Calculated properties

When Fe2CoNi (space group P4/mmm) (+1% uniaxial strain along [001], other dimensions held) is calculated with LDA, the net moment is 1.9 μB per atom.